formula  symmetry  system  theory  remark  formation energy [eV per atom]  lab value
Sn4SSe2Te  #119  -  TPSS  doubtful: it includes the strain energy of another functional's geometry  -0.41  -
Al7P5Sb2  R3m  -  SevenNet-0 (machine-learned potential)  -  -0.46  -
Co2HfGe2  I4/mmm  -  GGA-PBEsol  -  -0.47  -
MoPb2S4Se2  #164  -  rev-vdW-DF2  doubtful: it relaxed to a cell whose proportions differ from the given one's by over 8%  -0.17  -
PdAuIn  #107  -  GGA-PBEsol  -  -0.33  -
Bi2Se5  C2/m  -  BEEF-vdW  doubtful: it includes the strain energy of another functional's geometry  -0.09  -
Zr2Au4Ag3  #12  -  AM05  doubtful: it includes the strain energy of another functional's geometry  -0.33  -
CaZnSSe  #160  -  r²SCAN  doubtful: it includes the strain energy of another functional's geometry  -1.42  -
Ga4Si3GeO14  #166  -  MACE-MPA-0 (machine-learned potential)  -  -2.18  -
VIr7  #187  -  SevenNet-l3i5 (machine-learned potential)  -  -0.28  -
AsInO3  Pnma  -  GGA-PBEsol  -  -1.43  -
Ti2Ta2Nb2C3  #12  -  r2SCAN-L  doubtful: it includes the strain energy of another functional's geometry  -0.65  -
CaTiO3  #127  -  HSE  -  -3.30  CaTiO3 (Pnma): formation enthalpy -1658.5 kJ/mol (298 K)
FeIn2  Fddd  -  optB88-vdW  not the ground state; doubtful: it includes the strain energy of another functional's geometry  0.45  -
WAu2  #191  -  RPA@r2SCAN  doubtful: it includes the strain energy of another functional's geometry  0.56  -
PtNi3S6  R-3  R-3 order with 12% unlike pairs  r2SCAN+rVV10  -  -0.44  -
Hf3Ni4Zn2  #12  -  mBEEF  doubtful: it includes the strain energy of another functional's geometry  -0.41  -
HfTaS2Te2  P3m1  -  SCAN  doubtful: it includes the strain energy of another functional's geometry  -0.96  -
AuHg2GaTe4  #121  -  TM  doubtful: it includes the strain energy of another functional's geometry  -0.08  -
GeBiSe  C2/m  -  PET-MAD-S 1.6+D3(BJ) (machine-learned potential)  -  -0.09  -
La3CuO6  #10  -  vdW-DF2  -  -3.17  -
Ba2Lu2O5  #12  -  SCAN  doubtful: it includes the strain energy of another functional's geometry  -3.39  -
W4GeC2As  P-6m2  -  r²SCAN  -  0.19  -
Rh2CoAl4  #123  -  GGA-PBEsol  -  -0.76  -